DFT results

MACE-MPA-0 (machine-learned potential) run on ScInN2 [Pmm2], neutral Sc-on-In antisite (site 1 of 3), 24-atom cell, from the pure elements finished: defect formation energy = -4.53 eV
DFT (PBEsol) run on BiNbLi2O6 [R3], neutral missing Bi atom (VBi), 40-atom cell, μi = μi(pure element) finished: defect formation energy = 8.60 eV
DFT (PBE) run on Pb7S6Se [C2/m], neutral missing Pb atom (VPb) (site 4 of 4), 28-atom cell, μi = μi(pure element) finished: defect formation energy = 2.32 eV
DFT (PBE) run on ferroelectric TaLiO3, neutral missing O atom (VO), 40-atom cell, μi = μi(pure element) (remark: doubtful: it includes the strain energy of another functional's geometry) finished: defect formation energy = 6.57 eV